{"formula": "Sr8BaAs6", "sg": "R-3", "xc": "DFT-PBEsol", "remark": "without LO-TO splitting", "maximum zone-center phonon frequency (no LO-TO splitting) [cm⁻¹]": 159}
{"formula": "HfTiSe2Te2", "sg": "P3m1", "xc": "r2SCAN+rVV10", "remark": "without LO-TO splitting", "maximum zone-center phonon frequency (no LO-TO splitting) [cm⁻¹]": 283}